Computed values

Within DFT (r2SCAN), Ra₂AmReO₆ (Fm3̄m) is found to have a calculated band gap including spin-orbit coupling of 0.00 eV.

Within DFT (r2SCAN), Co₂ZrIn (P6₃/mmc) is found to have an E_form of -0.23 eV/atom.

Within DFT (r2SCAN), Mg₃NiPd₂In₃ (P6̄2m) is found to have a R(450 nm) of 56 %, a R(550 nm) of 61 %, a R(633 nm) of 70 % and a R(650 nm) of 70 %.

Within r2SCAN+rVV10, Rb₆Cl₅F (C2/m) is found to have a mean Rb Bader volume of 28.5 Å3, a mean Cl Bader volume of 38.9 Å3 and a mean F Bader volume of 21.7 Å3.

KLi2LaBr6 (R3) was studied in hybrid DFT (HSE06), where its calculated band gap equals 5.53 eV.

Within DFT (r2SCAN), Hf₃Co₄Si₄ (Immm) is found to have an E_form of -0.74 eV/atom.

BaGa4Se7 (Pc) was studied in r2SCAN+rVV10, where its E_above_hull equals 2 meV atom⁻¹, its E_coh per atom equals 3.80 eV/atom and its D_calc equals 5.12 g cm⁻³.

Tl3Er2TmS6 (C2/m) was studied in r2SCAN+rVV10, where its mean Tl Bader volume equals 28.9 Å3, its mean Er Bader volume equals 14.8 Å3, its mean Tm Bader volume equals 14.4 Å3 and its mean S Bader volume equals 28.4 Å3.

Sn₃GeO₅ (P2₁) was studied in r2SCAN shifted to the HSE06 gap, where its long-wavelength limit of the optical refractive index n∞ equals 2.31, its electronic contribution to the dielectric constant equals 5.33, its refractive index at a wavelength of 589 nm equals 2.49, its long-wavelength birefringence equals 0.046, its Δn at 589 nm equals 0.073 and its photon energy hν at the 1 per micron onset of direct absorption equals 2.84 eV.

Rb₃TlU₂Te₆ (C2/m) was studied in r2SCAN+rVV10, where its electron DOS mass mde equals 12 mₑ, its Nc at 300 K equals 1e+21 cm⁻³, its energy offset of the next same-spin conduction band equals 0.19 eV, its effective hole mass equals 2.5 mₑ, its hole density-of-states effective mass equals 2.7 mₑ and its effective density of states in the valence band at 300 K equals 1.1e+20 cm⁻³.

RbPdInCl₆ (P312) was studied in hybrid DFT (HSE06), where its calculated Eg (direct) equals 2.79 eV.

HfFePd₆ (P4/mmm) was studied in DFT (r2SCAN), where its normalized volume derivative of the magnetic moment, (V/M)(dM/dV) equals -0.01 and its bulk modulus equals 189 GPa.

Nb₄SnB₂P (P6̄m2) was studied in DFT (r2SCAN), where its stiffness matrix element C11 equals 298 GPa, its stiffness matrix element C12 equals 106 GPa, its stiffness matrix element C13 equals 128 GPa, its stiffness matrix element C33 equals 319 GPa and its stiffness matrix element C44 equals 150 GPa.

Within DFT (r2SCAN), Pr₃NiGa₁₀ (Pmmm) is found to have a mean imaginary dielectric constant ε₂ due to interband transitions at wavelengths of 800 to 2500 nm of 31.

Within DFT (r2SCAN), SrCaPd₂Ga₂ (P3̄m1) is found to have a principal EFG component Vzz at the Sr site of -4.49 ×10²¹ V/m², an electric field gradient asymmetry η at the strontium nucleus of 0.00, a magnitude of the Sr quadrupole coupling constant of 33.1 MHz, a highest nuclear quadrupole resonance frequency of strontium of 5.52 MHz, a principal EFG component Vzz at the Ca site of -0.89 ×10²¹ V/m² and an electric field gradient asymmetry η at the calcium nucleus of 0.00.

Within r2SCAN+rVV10, FrLiZnPo₂ (I4̄m2) is found to have a valence-band separation Ev1 − Ev2 of 0.00 eV.

Within r2SCAN+U, inverse spinel cobalt orthotitanate (Imma) is found to have an electron effective mass m* of 1.40 mₑ.

Within DFT (r2SCAN), Y₅Co₂Ag (I4/mcm) is found to have an intraband plasma frequency of 1.82 eV, a vF,rms of 2.06 ×10⁵ m/s, an interconnect figure of merit ρλ of 33.2 ×10⁻¹⁶ Ω m², a minimum plasma energy ħω_p of 1.62 eV, a largest intraband plasma frequency of 1.91 eV and a ρ0λ along the best axis of 30.7 ×10⁻¹⁶ Ω m².

Within r2SCAN+rVV10, Li₂ThCl₈ (C2/m) is found to have a principal EFG component Vzz at the Li site of 0.127 ×10²¹ V/m², an electric field gradient asymmetry η at the lithium nucleus of 0.39, a magnitude of the Li quadrupole coupling constant of 0.123 MHz, a highest nuclear quadrupole resonance frequency of lithium of 0.063 MHz, a principal EFG component Vzz at the Th site of -22.1 ×10²¹ V/m² and an electric field gradient asymmetry η at the thorium nucleus of 0.19.

Within r2SCAN+rVV10, CsCa₂Br₅ (Immm) is found to have an E_above_hull of 24 meV atom⁻¹, an E_coh per atom of 3.83 eV/atom and a D_calc of 3.96 g cm⁻³.

Ag₃Sn₄Se₈ (C2/m) was studied in r2SCAN+rVV10, where its Fermi-level DOS including spin-orbit effects equals 0.34 per eV per atom.

Within DFT (r2SCAN), BaRhBN (P4/nmm) is found to have a real dielectric function ε1(633 nm) of 4.0 and an Im(ε) at 633 nm of 7.5.

Within DFT (r2SCAN), TiHg₂Cd (P4/mmm) is found to have a calculated band gap of 0.00 eV.

Within DFT (r2SCAN), RhPt₇ (Fm3̄m) is found to have a NN Pt–Pt separation of 2.78 Å and a dNN(Rh–Pt) of 2.78 Å.